Simulation summary

r2SCAN gives Au₂CuIn₃La₃ (P6̄2m, No. 189) an elastic constant C11 of 106 GPa, an elastic constant C12 of 38.8 GPa, an elastic constant C13 of 69.9 GPa, an elastic constant C33 of 101 GPa and an elastic constant C44 of 42.4 GPa.
r²SCAN+rVV10 predicts that GeNO₂ (Pm, No. 6) has an elastic constant C46 of 1.0 GPa.
r²SCAN+rVV10 predicts that C₄H₄N₂ (P2₁/c, No. 14) has an elastic constant C44 of 1.2 GPa, an elastic constant C55 of 5.4 GPa, an elastic constant C66 of 3.0 GPa, an elastic constant C15 of -4.1 GPa, an elastic constant C25 of -0.2 GPa and an elastic constant C35 of -0.1 GPa.
r2SCAN gives LaCoGa (P21/c) an elastic constant C11 of 108 GPa, an elastic constant C12 of 57.6 GPa, an elastic constant C13 of 47.5 GPa, an elastic constant C22 of 87.0 GPa, an elastic constant C23 of 55.4 GPa and an elastic constant C33 of 124 GPa.
r²SCAN+rVV10 predicts that AgNb₃S₈V (R3m, No. 160) has an elastic constant C11 of 179 GPa, an elastic constant C12 of 52.6 GPa, an elastic constant C13 of 14.3 GPa, an elastic constant C33 of 67.3 GPa, an elastic constant C44 of 15.0 GPa and an elastic constant C14 of 3.0 GPa.
r2SCAN gives Ba3Zn2Sn4 (C2/m) an elastic constant C46 of -3.8 GPa.
r2SCAN gives Ir₇Mg₄P₆ (Im3̄m, No. 229) an elastic constant C11 of 314 GPa, an elastic constant C12 of 137 GPa and an elastic constant C44 of 88.7 GPa.
r2SCAN gives Ge₄Pd₄Tm₃ (Immm, No. 71) an elastic constant C44 of 60.8 GPa, an elastic constant C55 of 58.1 GPa and an elastic constant C66 of 74.1 GPa.